| Compound | Case | Method | Remark | Equilibrium charge state for E_F = E_VBM of a-La2O3 [e] | Equilibrium defect charge in the n-type limit, E_F = E_C of amorphous La2O3 [e] |
|---|---|---|---|---|---|
| interstitial-type H defect near the boundary of non-crystalline La2O3 on non-crystalline SiO2 | 1.8 Å inside a-La2O3 from interface 2, coordinated by 1 O (q = +1) or 3 La (q = -1) | HISS | one site in one model; shallow levels aren't counted; includes a wider rearrangement of the stack | 1 | -1 |
| an O vacancy near the interface of amorphous La2O3 on amorphous HfO2 | 0.4 Å into the amorphous La2O3 from interface 2, at a site bonded to 1 Hf + 3 La | TASK | one site in one model; shallow levels aren't counted; the defect moves or rebonds away from this site; a lower structure may be missing | 2 | 0.00 |